Simulation summary

compound & space group & case & functional & result \\
\hline
Al2 Co5 Ni1 & I4/mmm, #139 & - & PET-OMat-S (machine-learned potential) & Hill shear modulus 44.33 GPa; Young's modulus (Voigt–Reuss–Hill average) 122.4 GPa; max. Γ phonon freq. (computed cell) 359.3 cm^-1; Poisson's ratio (Voigt–Reuss–Hill average) 0.380; longitudinal wave speed c$_L$ in a polycrystal 5.559 km s⁻¹; transverse sound velocity v$_t$ of the polycrystalline aggregate 2.443 km s⁻¹ \\
Cd1 Pb2 S2 Se1 & P$\bar{3}$m1, #164 & - & PET-OMAD-S (machine-learned potential) & Hill shear modulus 22.86 GPa; Young's modulus (Voigt–Reuss–Hill average) 60.77 GPa; c$_{11}$ 82.97 GPa; c$_{12}$ 45.97 GPa; c$_{13}$ 47.29 GPa; c$_{33}$ 87.03 GPa \\
O6 Pb1 Ru1 Te1 & P312, #149 & - & SevenNet-0 (machine-learned potential) & Hill shear modulus 28.20 GPa; Young's modulus (Voigt–Reuss–Hill average) 75.22 GPa; c$_{11}$ 146.8 GPa; c$_{12}$ 80.61 GPa; c$_{13}$ 50.99 GPa; c$_{33}$ 76.51 GPa \\
HfCrAg & P4/nmm & - & MACE-MPA-0 (machine-learned potential) & Hill shear modulus 31.55 GPa; Young's modulus (Voigt–Reuss–Hill average) 86.21 GPa; c$_{11}$ 199.6 GPa; c$_{12}$ 54.17 GPa; c$_{13}$ 80.55 GPa; c$_{33}$ 141.8 GPa \\
Au1 Pt2 Sn1 & P4/mmm, #123 & - & PET-OMat-S (machine-learned potential) & Hill shear modulus 21.09 GPa; Young's modulus (Voigt–Reuss–Hill average) 60.54 GPa; c$_{11}$ 189.8 GPa; c$_{12}$ 128.0 GPa; c$_{13}$ 142.7 GPa; c$_{33}$ 193.9 GPa \\
Pt7 Sn1 & Fm$\bar{3}$m, #225 & - & GFN1-xTB (tight binding) & Hill shear modulus 13.28 GPa; Young's modulus (Voigt–Reuss–Hill average) 39.00 GPa; c$_{11}$ 235.1 GPa; c$_{12}$ 190.8 GPa; c$_{44}$ 9.30 GPa; Poisson's ratio (Voigt–Reuss–Hill average) 0.468 \\
Ge2 Se1 Sn4 Te5 & P3m1, #156 & - & PET-OMat-S (machine-learned potential) & Hill shear modulus 11.70 GPa; Young's modulus (Voigt–Reuss–Hill average) 30.74 GPa; c$_{11}$ 56.41 GPa; c$_{12}$ 16.62 GPa; c$_{13}$ 23.91 GPa; c$_{33}$ 25.39 GPa \\
Hg1 P2 & Pna2$_1$, #33 & - & PET-OMat-S+D3(BJ) (machine-learned potential) & Hill shear modulus 28.50 GPa; Young's modulus (Voigt–Reuss–Hill average) 74.13 GPa; Poisson's ratio (Voigt–Reuss–Hill average) 0.301; longitudinal wave speed c$_L$ in a polycrystal 3.961 km s⁻¹; transverse sound velocity v$_t$ of the polycrystalline aggregate 2.115 km s⁻¹; Debye temperature from elastic constants 248.0 K \\
B1 Cu1 S1 Se1 & Cc, #9 & - & SevenNet-l3i5 (machine-learned potential) & Hill shear modulus 39.23 GPa; Young's modulus (Voigt–Reuss–Hill average) 102.9 GPa; Poisson's ratio (Voigt–Reuss–Hill average) 0.312; longitudinal wave speed c$_L$ in a polycrystal 5.405 km s⁻¹; transverse sound velocity v$_t$ of the polycrystalline aggregate 2.826 km s⁻¹; Debye temperature from elastic constants 376.2 K \\
C2 La3 & P$\bar{3}$m1, #164 & - & MACE-MPA-0 (machine-learned potential) & Hill shear modulus 14.29 GPa; Young's modulus (Voigt–Reuss–Hill average) 38.64 GPa; c$_{11}$ 89.75 GPa; c$_{12}$ 40.28 GPa; c$_{13}$ 17.91 GPa; c$_{33}$ 69.08 GPa \\
chalcopyrite CGSe & I$\bar{4}$2d, #122 & external pressure of 1 GPa & PBEsol & Hill shear modulus 30.71 GPa; Young's modulus (Voigt–Reuss–Hill average) 81.11 GPa; c$_{11}$ 101.0 GPa; c$_{12}$ 62.85 GPa; c$_{13}$ 62.72 GPa \\
Al4 Si1 Zn1 & I4$_1$/amd, #141 & - & SevenNet-0 (machine-learned potential) & Hill shear modulus 10.79 GPa; Young's modulus (Voigt–Reuss–Hill average) 30.90 GPa; c$_{11}$ 85.01 GPa; c$_{12}$ 72.81 GPa; c$_{13}$ 68.88 GPa; c$_{33}$ 91.49 GPa \\
Ca2Cu2SbAs & Imma & - & SevenNet-l3i5 (machine-learned potential) & Hill shear modulus 19.53 GPa; Young's modulus (Voigt–Reuss–Hill average) 51.12 GPa; max. Γ phonon freq. (computed cell) 184.7 cm^-1; E$_{mix}$ (ref. CaCuAs and CaCuSb, both P4/nmm) 23.65 meV/atom; Poisson's ratio (Voigt–Reuss–Hill average) 0.309; longitudinal wave speed c$_L$ in a polycrystal 3.693 km s⁻¹ \\
Au1 O6 Sc1 Sr2 & Fm$\bar{3}$m, #225 & - & PBEsol & Hill shear modulus 86.16 GPa; Young's modulus (Voigt–Reuss–Hill average) 218.4 GPa; c$_{11}$ 312.1 GPa; c$_{12}$ 79.13 GPa; c$_{44}$ 70.29 GPa \\
Mg1 S2 Te2 Zn3 & R3m, #160 & - & PET-OMAD-S+D3(BJ) (machine-learned potential) & Hill shear modulus 18.16 GPa; Young's modulus (Voigt–Reuss–Hill average) 49.31 GPa; c$_{11}$ 89.80 GPa; c$_{12}$ 40.67 GPa; c$_{13}$ 36.48 GPa; c$_{33}$ 115.5 GPa \\
Cu2 Hf1 S3 & C2/m, #12 & - & PET-OMAD-S (machine-learned potential) & Hill shear modulus 22.29 GPa; Young's modulus (Voigt–Reuss–Hill average) 59.15 GPa; Poisson's ratio (Voigt–Reuss–Hill average) 0.327; longitudinal wave speed c$_L$ in a polycrystal 3.734 km s⁻¹; transverse sound velocity v$_t$ of the polycrystalline aggregate 1.892 km s⁻¹; Debye temperature from elastic constants 241.6 K \\